Formula, Case, Method, Remark, Result
"Co(CO)4/CoAl(110) adsorption system (Al/Co-terminated, 2.2 CH3CH(CH2)CH3/nm² preadsorbed)", 0.91 nm² of surface per periodic cell, r2SCAN+rVV10//rev-vdW-DF2, the same calculation in rev-vdW-DF2 missed its lab check on clean surfaces; it may split as it lands; the slab's lower magnetic state isn't used, E_ads (negative if bound) -4.38 eV
SiH3CH3* on N(CH3)2-precovered Si-terminated t-MoSi2(112) (4.0 N(CH3)2 per nm²), 1.24 nm² of surface per periodic cell, rev-vdW-DF2, this method missed its lab check on clean surfaces, E_ads (negative if bound) -0.29 eV; adsorption energy penalty vs. the clean surface (positive = weaker binding) 0.02 eV
"RhF5 adsorbed on a MnP-type RhSi(011) slab (axes b < a < c), Si-terminated and precovered with 7.6 F per nm²", 1.58 nm² of surface per periodic cell, rev-vdW-DF2, "this method missed its lab check on clean surfaces; the surface itself rearranges; the layer rearranges into a higher form than its reference, and a lower one may exist; an adsorbed state may be short-lived; the search may have missed a lower arrangement of the layer", E_ads (negative if bound) -3.95 eV; adsorption energy penalty vs. the clean surface (positive = weaker binding) 2.79 eV
WF6/GaAs(100)(2×2) with As–S dimer termination, "coverage 0.78 × 10¹⁴ cm⁻², molecular state", rev-vdW-DF2//r2SCAN+rVV10, "not checked against measurements; the gap nearly closes, so it's sensitive to the cell and method", adsorption energy E_ads (negative = exothermic) -0.35 eV
"Zr(NMe2)4 adsorbed on fluorinated anatase TiO2(101), with 5.2 terminal F and 5.2 bridging F per nm²", "coverage 0.86 × 10¹⁴ cm⁻², molecular state", r2SCAN+rVV10, "not checked against measurements; the gap nearly closes, so it's sensitive to the cell and method; at best metastable, as a reacted form is lower in r2SCAN+rVV10", adsorption energy E_ads (negative = exothermic) -2.05 eV
"HCHO* on Cl-precovered Rh(111), 6.0 Cl nm⁻²", 1.01 nm² of surface per periodic cell, RPBE//rev-vdW-DF2, the same calculation in rev-vdW-DF2 missed its lab check on clean surfaces, E_ads (negative if bound) 0.03 eV; adsorption energy penalty vs. the clean surface (positive = weaker binding) 0.37 eV
Ru(EtCp)(dmpd) adsorbed on Ru(10-15) precovered with 1.2 (EtCp) per nm², "1.69 nm² cell, dmpd: 2,4-dimethylpentadienyl", optB88-vdW//rev-vdW-DF2, the same calculation in rev-vdW-DF2 missed its lab check on clean surfaces, E_ads (negative if bound) -3.87 eV; adsorption energy penalty vs. the clean surface (positive = weaker binding) 0.30 eV
Sc(acac)3 adsorbed on Al/Sc-terminated Al3Sc(111) precovered with 15.3 Al per nm², "2.03 nm² cell, acac: acetylacetonate", r2SCAN+rVV10//rev-vdW-DF2, the same calculation in rev-vdW-DF2 missed its lab check on clean surfaces; the surface itself rearranges; an adsorbed state may be short-lived, E_ads (negative if bound) -2.04 eV
N2H4/Ge(100)-(2×1)-Cl (one Cl bonded to each dimer atom), "coverage 0.78 × 10¹⁴ cm⁻², molecular state", HSE06-D3//r2SCAN+rVV10, not checked against measurements, adsorption energy E_ads (negative = exothermic) -0.59 eV
HCOOH adsorbed on Mo(110) precovered with 1.7 C6H6 per nm², 1.75 nm² cell, rev-vdW-DF2, this method missed its lab check on clean surfaces, E_ads (negative if bound) -1.68 eV
tmeda adsorbed on Al-terminated NiAl(100), tmeda: tetramethylethylenediamine, RPBE//rev-vdW-DF2, the same calculation in rev-vdW-DF2 missed its lab check, "E_ads (negative if bound) -0.17 eV; formation energy referenced to gas-phase CH4, NH3 and H2 6.99 eV"
adsorbed CO on 4H-SiC(000-1):H with every surface C site bearing one H, "coverage 1.02 × 10¹⁴ cm⁻², molecular state", RPBE-D3//r2SCAN+rVV10, not checked against measurements, adsorption energy E_ads (negative = exothermic) -0.13 eV